First-principles data

[r²SCAN] Si dangling bond back-bonded to three O atoms near the Si(001)/SiO2 interface, model 2, 2.6 Å into the amorphous SiO2 from interface 1, E_F at the VBM of Si, vs. H2 molecules (remark: one site in one model; its depth differs with its charge; not checked against measurements): ΔE_f (q = +1) from the H-terminated site = 2.27 eV
[r²SCAN] a Si dangling bond (backed by two Si and one Ge) near the interface of nitrided SiO2 on Si0.75Ge0.25(110) strained to Si, 0.7 Å into the Si0.75Ge0.25 from interface 1, Fermi level at the VBM of Si0.75Ge0.25, against H2 molecules (remark: one site in one model; not checked against measurements): ΔE_f (q = +1) from the H-terminated site = 1.38 eV, ΔE_f (q = 0) from the H-terminated site = 1.10 eV, ΔE_f (q = -1) from the H-terminated site = 1.55 eV
[HSE] trivalent silicon defect bonded to two Si atoms and one O atom near the interface of Al-doped HfO2/SiO2 on Si(001), 0.5 Å into the Si from interface 4, the lower (001) face of Si against SiO2, Fermi level at the VBM of Si, against H2 molecules (remark: one site in one model; not checked against measurements): ΔE_f (q = +1) from the H-terminated site = 1.11 eV, ΔE_f (q = 0) from the H-terminated site = 1.38 eV, ΔE_f (q = -1) from the H-terminated site = 2.51 eV
[HSE] C DB backed by three Si atoms near the 4H-SiC(1-100)/SiO2 interface, 0.4 Å into the 4H-SiC from interface 1, Fermi level at the VBM of 4H-SiC, against H2 molecules (remark: one site in one model; not checked against measurements): ΔE_f (q = +1) from the H-terminated site = 2.61 eV, ΔE_f (q = 0) from the H-terminated site = 2.26 eV, ΔE_f (q = -1) from the H-terminated site = 4.05 eV
[HSE06+D3(BJ)] an O dangling bond (backed by two Al) near the interface of amorphous Al2O3 on monolayer WSe2, 1.3 Å into the amorphous Al2O3 from interface 1, Fermi level at the VBM of monolayer WSe2, against H2 molecules (remark: one site in one model; not checked against measurements): ΔE_f (q = -1) from the H-terminated site = 1.88 eV
[HISS] near-interface Ge dangling bond with three Ge back-bonds at HfO2/Ge(001), 0.4 Å into the Ge from interface 1, the upper (001) face of Ge against HfO2, Fermi level at the VBM of Ge, against H2 molecules (remark: one site in one model; not checked against measurements): ΔE_f (q = 0) from the H-terminated site = 0.63 eV, ΔE_f (q = -1) from the H-terminated site = 0.98 eV
[r2SCAN+rVV10] O dangling bond (backed by three Hf) near the interface of amorphous HfO2 on monolayer MoS2, 1.5 Å into the amorphous HfO2 from interface 2, Fermi level at the VBM of monolayer MoS2, against H2 molecules (remark: one site in one model; the defect moves or rebonds away from this site; not checked against measurements): ΔE_f (q = +1) from the H-terminated site = 2.26 eV
[r2SCAN+rVV10] O dangling bond (backed by two Hf) near the interface of amorphous HfO2 on monolayer WS2, 1.2 Å into the amorphous HfO2 from interface 1, Fermi level at the VBM of monolayer WS2, against H2 molecules (remark: one site in one model; not checked against measurements): ΔE_f (q = 0) from the H-terminated site = 2.66 eV, ΔE_f (q = -1) from the H-terminated site = 2.44 eV